| compound | space group | system | method | conduction band minimum below the vacuum level [eV] |
|---|---|---|---|---|
| (101̄1)-oriented Ti₂Ru₃As₂ surface | R3m, rhombohedral | half a plane of As termination above Ru, Ti, Ru, As and Ru, from the bulk band edges | hybrid DFT (HSE06) | 3.3 |